First-principles data

- Al diffusion along the Σ13 (510)[001] symmetric tilt grain boundary in fcc Cu: PBEsol (remark: the same calculation in r2SCAN missed its lab check) activation energy including any defect formation (along [001]) 0.79 eV, activation energy including any defect formation (along [1-50]) 1.97 eV
- Co diffusing along the (10-11)[1-210] STGB of hcp Ru: RPBE (remark: the same calculation in r2SCAN missed its lab check) activation energy including any defect formation (along [1-210]) 3.73 eV, activation energy including any defect formation (along [10-1-2]) 4.27 eV, activation energy in the easiest direction minus the bulk's -0.85 eV, activation energy in the easiest direction minus the bulk's, plus the segregation energy -1.22 eV
- S diffusion along the Σ7 (321)[-111] symmetric tilt grain boundary in fcc Rh: PBEsol (remark: the same calculation in r2SCAN missed its lab check) activation energy including any defect formation (along [-111]) 1.63 eV, activation energy including any defect formation (along [1-45]) 2.13 eV, activation energy in the easiest direction minus the bulk's -0.88 eV, activation energy in the easiest direction minus the bulk's, plus the segregation energy -2.54 eV
- B migration along the Σ5 (210)[001] symmetric tilt grain boundary in fcc Ir: RPBE (remark: the same calculation in r2SCAN missed its lab check) activation energy including any defect formation (along [001]) 1.46 eV, activation energy including any defect formation (along [1-20]) 1.89 eV, activation energy in the easiest direction minus the bulk's -0.80 eV, activation energy in the easiest direction minus the bulk's, plus the segregation energy -2.48 eV
- interfacial diffusion of B at the W(110)/TiN(111) coincidence interface with N-terminated TiN, domain-matched at 14:13 surface unit cells, 0.8° twist, TiN carrying strains of 0.8% and -2.2%: RPBE (remark: the same calculation in r2SCAN missed its lab check; an idealized interface) activation energy including any defect formation (along [-111]) 2.66 eV, activation energy including any defect formation (along [1-12]) 2.66 eV, activation energy in the easiest direction minus the bulk's 1.10 eV, activation energy in the easiest direction minus the bulk's, plus the segregation energy -0.74 eV
- Mg diffusion along the coincidence interface of Cu(111) with Si-terminated 3C-SiC(111), matched at 13:9 surface cells, rotated by 13.9°, SiC strained by -1.4% and -1.4%: PBEsol (remark: the same calculation in r2SCAN missed its lab check; an idealized interface) activation energy including any defect formation (along [-101]) 1.89 eV, activation energy including any defect formation (along [1-21]) 1.89 eV, activation energy in the easiest direction minus the bulk's 0.01 eV, activation energy in the easiest direction minus the bulk's, plus the segregation energy -0.20 eV
- Ti diffusion along the coincidence interface of Cu(111) with bcc Ta(110), domain matching at 14:10 surface unit cells, 10.2° twist, Ta carrying strains of 3.1% and -2.7%: PBEsol (remark: the same calculation in r2SCAN missed its lab check; an idealized interface) activation energy including any defect formation (along [-101]) 1.64 eV, activation energy including any defect formation (along [1-21]) 1.64 eV, activation energy in the easiest direction minus the bulk's -0.33 eV, activation energy in the easiest direction minus the bulk's, plus the segregation energy -0.63 eV
- N diffusion along the Σ13 (510)[001] symmetric tilt grain boundary in bcc Mo: r2SCAN (remark: this method missed its lab check) activation energy including any defect formation (along [001]) 0.76 eV, activation energy including any defect formation (along [1-50]) 2.36 eV, activation energy in the easiest direction minus the bulk's -0.03 eV, activation energy in the easiest direction minus the bulk's, plus the segregation energy -1.96 eV